{"formula": "NiRhB", "sg": "Pnma", "case": "(012) surface, no spin", "xc": "r2SCAN meta-GGA", "work function [eV]": 4.75}
{"formula": "Ba2Pd3(010) surface", "sg": "Cmce, #64", "xc": "r2SCAN meta-GGA", "work function [eV]": 2.28}
{"formula": "NiVTe2", "sg": "P-3m1", "case": "(0001) surface", "xc": "r²SCAN+rVV10", "work function [eV]": 4.89}
{"formula": "Sc4Pt3Al16(111) surface", "sg": "P4/mmm, #123", "xc": "r2SCAN meta-GGA", "work function [eV]": 4.14}
{"formula": "L21 Ni2MnGe(110) surface", "xc": "r2SCAN meta-GGA", "work function [eV]": 4.55}
{"formula": "L12 YAl3(111) surface", "xc": "r2SCAN meta-GGA", "work function [eV]": 4.11}
{"formula": "Ca2LaRh(021) surface", "sg": "Cmcm, #63", "xc": "r2SCAN meta-GGA", "work function [eV]": 2.67}
{"formula": "AcGe2(110) surface", "sg": "I41/amd, #141", "xc": "r2SCAN meta-GGA", "work function [eV]": 3.40}
{"formula": "ScCu2(110) surface", "sg": "I4/mmm, #139", "xc": "r2SCAN meta-GGA", "work function [eV]": 3.94}
{"formula": "CaHo2Zn3(110) surface", "sg": "P4/mmm, #123", "xc": "r2SCAN meta-GGA", "work function [eV]": 3.49}
{"formula": "TaRhP", "sg": "Pnma", "case": "(012) surface", "xc": "r2SCAN meta-GGA", "work function [eV]": 4.41}
{"formula": "PtB(01-12) surface", "sg": "R-3m, #166", "xc": "r²SCAN+D4", "work function [eV]": 5.22}